Calculated properties

crystal & symmetry & case & method & remark & E$_{b}$ of the most stable configuration found (E$_{b}$ > 0 for attraction) [eV] \\
\hline
copper & Fm$\bar{3}$m & interstitial O paired with Mg substituting for Cu, 108-atom host supercell & r²SCAN & not checked against measurements & 0.794 \\